First-principles data

When the recoil ejection of CH3 from the surface of amorphous SiO2 with 2.1 OSiMe3 and 2.1 OH per nm² (one run with CH3 recoiling as a unit at an initial 4.962 eV along the outward normal, bound to the surface by 1 C–Si bond, its C starting 0.92 Å below the uppermost atom, 1.45 nm² supercell at 0 K) is calculated with r2SCAN molecular dynamics (remark: a learned potential made the glass), the largest displacement in the slab (as the CH3 comes clear) is 0.68 Å.